First-principles data

Q: What does DFT (LDA) give for LaInSiSn (Pmmm)?
A: The ΔEf is -0.46 eV atom⁻¹.

Q: What does optPBE-vdW give for Ga2GeTe (I-42d) (+3% biaxial strain in the (001) plane)?
A: The V/N is 29.0 Å3/atom.

Task: estimate the SevenNet-0 (machine-learned potential) result for C49 TiSi2 (Cmcm) (-1% biaxial strain in the (100) plane).
Answer: strain energy 1.449 meV atom⁻¹ and average in-plane stress (tensile positive) -1.633 GPa

Task: estimate the DFT-PBEsol result for potassium metagallate (P6_3/mmc).
Answer: total (electronic + ionic) dielectric constant 11.7

Q: What does DFT-PBEsol give for Pb2TiNbO6 (P4/mmm)?
A: The lowest q = 0 optical phonon frequency ν_opt (minus sign if imaginary) is -28.53 cm⁻¹.

Q: What does optB86b-vdW give for Zn3Ag (I4/mmm)?
A: The DOS within ~0.2 eV of EF is 0.313 states/eV per atom.

Task: estimate the DFT-PBEsol result for Sn5C3Ge2 (I-4m2).
Answer: V/N 20.3 Å3/atom

Q: What does DFT (LDA) give for KNaZrCl6 (I-4)?
A: The calculated VBM–CBM gap is 3.44 eV.